With DFT (r2SCAN), we obtain for La2CoNiSe6 (No. 148) an E_f of -1.18 eV/atom.

With DFT (LDA), we obtain for Ti3SeO5 (No. 157) a computed electronic band gap of 1.62 eV.

With DFT-PBEsol, we obtain for MgAlIn2 (No. 119) (-1.5% (001) biaxial strain) (remark: doubtful) a strain energy per atom of 2.805 meV/atom.

With DFT (r2SCAN), we obtain for Cd3Al2Se6 (R3) a volume of 27.7 Å^3/atom.